Simulation summary

Task: estimate the r2SCAN result for Sn at the [001] Σ13 (510) symmetric tilt grain boundary in bcc Mo (solute replacing Mo at 1.6 Å from the GB plane, coverage of 1 atom per 0.76 nm²) (remark: this method missed its lab check).
Answer: solute binding energy relative to a substitutional site in bulk Mo, negative if bound -0.33 eV